Calculated properties

Zn$_{3}$Mg$_{3}$S$_{5}$Se (space group P1); WC (remark: doubtful: it includes the strain energy of another functional's geometry); energy of mixing from Zn6S5Se and Mg6S5Se in the R3 structure: 9.604 meV/atom